Simulation summary

r2SCAN+rVV10 predicts that the reaction GeCl2(g) + H* → GeHCl2* (insertion in a surface bond) at a surface Ge atom on (2×1) phase of H-covered Ge(001) (2.56 nm² supercell) has a transition-state interatomic distance of the Ge–Ge bond made in the reaction of 2.57 Å, a R(Ge-H) in the transition-state geometry, new bond of 1.70 Å, a TS bond length of the Ge–H bond that is cleaved of 1.96 Å and a lower bound on the TS imaginary frequency of 238 1/cm.